Calculated properties

## RuAuF₇ (#2)
r2SCAN+rVV10 results
energy of formation: -1.6 eV per atom

## Be₂W₂C₃ (#194)
r²SCAN results
energy of formation: -0.2 eV per atom

## CoFe₃B₃ (#62)
r²SCAN results
energy of formation: -0.2 eV per atom

## ZrY₂N₂S₂ (#62)
r2SCAN+rVV10 results
energy of formation: -2.2 eV per atom